formula & space group & functional & result \\
\hline
ordered Cs1.5K0.5CdSn & Pm, no. 6 & DFT (r2SCAN) & NN Cd–Sn separation 2.77 Å; NN K–Sn separation 3.90 Å; NN Cs–Sn separation 3.94 Å; NN Cs–K separation 3.97 Å; first-neighbor distance r(Cs–Cs) 4.01 Å \\
Ca1 Pd2 Pt7 Sr2 & R-3m, no. 166 & DFT (r2SCAN) & NN Pd–Pt separation 2.69 Å; first-neighbor distance r(Pt–Pt) 2.70 Å; NN Sr–Pt separation 3.12 Å; NN Ca–Pd separation 3.13 Å \\
Sr8AuSb5 & I-4 & r2SCAN+rVV10 & NN Sr–Sb separation 3.27 Å; NN Sr–Au separation 3.36 Å \\
ScCo5Zn7 & Imm2 & DFT (r2SCAN) & first-neighbor distance r(Co–Co) 2.39 Å; NN Co–Zn separation 2.45 Å; first-neighbor distance r(Zn–Zn) 2.55 Å; NN Sc–Zn separation 2.77 Å \\
ordered Ta0.375Nb0.625 & P4/mmm, no. 123 & DFT (r2SCAN) & first-neighbor distance r(Nb–Nb) 2.85 Å; NN Ta–Nb separation 2.86 Å \\
C34H20F4O2 & P-1, no. 2 & r2SCAN+rVV10 & NN C–H separation 1.08 Å; first-neighbor distance r(C–C) 1.35 Å; NN C–F separation 1.35 Å; NN C–O separation 1.37 Å \\
Ag2 Ba1 Cl8 Sb1 & P-1, no. 2 & r2SCAN+rVV10 & NN Ag–Cl separation 2.52 Å; NN Sb–Cl separation 2.56 Å; NN Ba–Cl separation 2.99 Å \\
Ca2 Ir1 Rh3 Sn4 & P-4m2, no. 115 & DFT (r2SCAN) & NN Rh–Sn separation 2.59 Å; NN Ir–Sn separation 2.62 Å; NN Ca–Sn separation 3.36 Å \\
Ca6 In1 Zn2 & Immm, no. 71 & DFT (r2SCAN) & first-neighbor distance r(Zn–Zn) 2.57 Å; NN Ca–Zn separation 3.06 Å; NN Ca–In separation 3.35 Å; NN Zn–In separation 3.35 Å \\
Cs2KAsO4 & P21/m & DFT (r2SCAN) & NN As–O separation 1.69 Å; NN K–O separation 2.57 Å; NN Cs–O separation 2.94 Å \\
Ag3NpCl7 & Cm & r2SCAN+U & NN Ag–Cl separation 2.48 Å; NN Np–Cl separation 2.61 Å \\
As2 O7 Zn2 & C2/c, no. 15 & DFT (r2SCAN) & NN As–O separation 1.64 Å; NN Zn–O separation 1.94 Å \\
Al2 Au1 Pd2 & P4/mbm, no. 127 & DFT (r2SCAN) & NN Pd–Al separation 2.56 Å; NN Au–Al separation 2.74 Å \\
Cr1 O6 Sr2 Ti1 & C2/m, no. 12 & r2SCAN+U & NN Cr–O separation 1.89 Å; NN Ti–O separation 1.94 Å; NN Sr–O separation 2.69 Å \\
Br6 Ca1 Cd1 Cs2 & P-3m1, no. 164 & r2SCAN+rVV10 & NN Cd–Br separation 2.78 Å; NN Ca–Br separation 2.85 Å; NN Cs–Br separation 3.84 Å \\
Li2 O4 S1 & Cmcm, no. 63 & DFT (r2SCAN) & NN S–O separation 1.47 Å; NN Li–O separation 1.96 Å \\
Gd1 K1 O7 Ta2 & P4/mmm, no. 123 & DFT (r2SCAN) & NN Ta–O separation 1.79 Å; NN Gd–O separation 2.61 Å; NN K–O separation 3.10 Å \\
Ag3 Y1 Zn8 & P3m1, no. 156 & DFT (r2SCAN) & first-neighbor distance r(Zn–Zn) 2.50 Å; NN Ag–Zn separation 2.92 Å; NN Y–Zn separation 2.98 Å \\
CuTa2(P2O7)3 & P21/c & r2SCAN+U & NN P–O separation 1.46 Å; NN Ta–O separation 1.95 Å; NN Cu–O separation 1.96 Å \\
Au5 Ba3 & Cmcm, no. 63 & DFT (r2SCAN) & first-neighbor distance r(Au–Au) 2.79 Å; NN Ba–Au separation 3.37 Å \\
Ca2 In3 Y1 & P4/mmm, no. 123 & DFT (r2SCAN) & NN Y–In separation 3.25 Å; NN Ca–In separation 3.31 Å \\
C2H8Br3CdN & P21/c & r2SCAN+rVV10 & NN N–H separation 1.03 Å; NN H–C separation 1.09 Å; NN H–Br separation 2.59 Å; NN Cd–Br separation 2.74 Å \\
Ca1 O4 Rh2 & Fd-3m, no. 227 & DFT (r2SCAN) & NN Rh–O separation 2.06 Å; NN Ca–O separation 2.21 Å \\
Ge1 O8 P2 Yb1 & C2/c, no. 15 & DFT (r2SCAN) & NN P–O separation 1.51 Å; NN Ge–O separation 1.83 Å; NN Yb–O separation 2.47 Å \\
B2 K2 O6 Pu1 & R-3m, no. 166 & DFT (r2SCAN) & NN B–O separation 1.38 Å; NN Pu–O separation 2.23 Å; NN K–O separation 2.87 Å \\
As1 Ba1 O6 Pt1 & P312, no. 149 & DFT (r2SCAN) & NN As–O separation 1.85 Å; NN Pt–O separation 1.98 Å; NN Ba–O separation 2.68 Å \\
Ba6 Bi1 I5 & C2/m, no. 12 & r2SCAN+rVV10 & NN Ba–Bi separation 3.41 Å; NN Ba–I separation 3.49 Å \\
Br2 Cu1 F1 Tl1 & P4/mmm, no. 123 & DFT (r2SCAN) & NN Cu–F separation 1.93 Å; NN Cu–Br separation 2.68 Å; NN Tl–Br separation 3.30 Å \\
Cr5 Mn6 V1 & Cmmm, no. 65 & DFT (r2SCAN) & NN Cr–Mn separation 2.62 Å; NN V–Mn separation 2.62 Å \\
BaPd2As2 & P21/m & DFT (r2SCAN) & NN Pd–As separation 2.55 Å; NN Ba–Pd separation 3.33 Å \\
LaNi2GaSn & P4/nmm & DFT (r2SCAN) & NN Ni–Ga separation 2.44 Å; NN Ni–Sn separation 2.54 Å; NN La–Ga separation 3.27 Å \\
C1 Ga6 Ti10 & P-31m, no. 162 & DFT (r2SCAN) & NN Ti–C separation 2.16 Å; NN Ti–Ga separation 2.63 Å; first-neighbor distance r(Ti–Ti) 2.66 Å \\